First-principles data

[GGA-PBEsol] MgCdHg2Se4 (space group P3m1): formation energy = -0.54 eV/atom
[EAM (force field)] CoPt4Ni (space group P4/mmm), +0.75% uniaxial strain along [100]: energy relative to the unstrained cell = 0.439 meV/atom, uniaxial stress, positive in tension = 1.359 GPa
[PET-OMAD-S (machine-learned potential)] La2Ge2Se (space group R-3m), at 6 GPa: volume = 23.3 Å³/atom
[r²SCAN] Hf2N2Se (space group P63/mmc), +1.5% biaxial strain in the (0001) plane: energy relative to the unstrained cell = 7.272 meV/atom, mean in-plane stress, positive in tension = 5.070 GPa
[HSE] AgCo3C (space group Pm-3m): calculated band gap = 0.00 eV
[BEEF-vdW] Zn2CdMg (space group I4/mmm): density of states within about 0.2 eV of the Fermi level = 0.351 states/eV per atom
[r²SCAN] Sc2Zr2CoNiZn2 (space group I4mm), at 2 GPa: change in volume = -1.800 %
[GGA-PBEsol] rhombohedral FeLaO3: density of states within about 0.2 eV of the Fermi level = 0.534 states/eV per atom, spin polarisation near the Fermi level = -62.51 %, largest spin moment on one atom = 2.499 μB [experiment: FeLaO3 (Pnma): ordered moment = 4.6 μB (for Fe)]
[r²SCAN] TiHfS4 (space group Imma): mean distance from Hf to its 6 nearest neighbours = 2.528 Å
[rVV10] WMoS3Te (space group P3m1): formation energy = -0.65 eV/atom
[GGA-PBEsol] WScN3 (space group P21/m): transverse speed of sound in a polycrystal = 2.854 km/s, elastic Debye temperature = 397.6 K
[GGA-PBEsol] CoW (space group P4/mmm) (remark: without LO-TO splitting): highest zone-center phonon = 236 cm-1
[PET-OMat-S (machine-learned potential)] antiperovskite InCo3N, fixed Co3PdN cell (remark: without LO-TO splitting): highest zone-center phonon = 552 cm-1
[GGA-PBEsol] Hf2PdAg (space group P4/mmm) (remark: doubtful): density of states within about 0.2 eV of the Fermi level = 1.024 states/eV per atom, mean Fermi velocity = 3.401 10⁵ m/s
[OFR2] Nb2HfZrN4 (space group P3m1): volume = 11.1 Å³/atom
[GGA-PBEsol] BiGaS2 (space group P2/c): volume = 22.2 Å³/atom
[r²SCAN] CaSb2O6 (space group C2/m): highest zone-centre vibration of the computed cell = 785.2 cm⁻¹
[LDA] ZnPbTe2 (space group P3m1): formation energy = -0.17 eV/atom
[r²SCAN] Cr3Si-type SnMo3: density of states within about 0.4 eV of the Fermi level = 0.550 states/eV per atom, shear modulus (Hill average) = 111.5 GPa, Young's modulus (Hill average) = 288.0 GPa, elastic constant C11 = 421.6 GPa, elastic constant C12 = 135.2 GPa, elastic constant C44 = 94.22 GPa
[r²SCAN] Ti3N2 (space group R-3c), fixed Zr3N2 cell: density of states within about 0.2 eV of the Fermi level = 0.586 states/eV per atom
[r²SCAN] GaTlCl3F3 (space group P1): highest zone-centre vibration of the computed cell = 525.7 cm⁻¹, energy of mixing from TlGaF6 and TlGaCl6 in the R-3 structure = 32.73 meV/atom
[HSEsol] Y2OH4 (space group R-3m): elastic constant C13 = 45.35 GPa, elastic constant C33 = 206.9 GPa, elastic constant C44 = 59.98 GPa, Poisson's ratio (Hill average) = 0.247, longitudinal speed of sound in a polycrystal = 6.495 km/s, transverse speed of sound in a polycrystal = 3.765 km/s
[HSE12] Ba2Ag3Ga (space group Pmm2): density of states within about 0.2 eV of the Fermi level = 0.444 states/eV per atom
[LDA] tetragonal TiPbO3 (space group P4mm), strained +2.4% in shear between [100] and [001]: calculated smallest direct gap = 2.483 eV